First-principles data

crystal & space group & theory & bulk modulus B [GPa] \\
\hline
MgNbNi2 & P4/mmm & HSE06 & 135 \\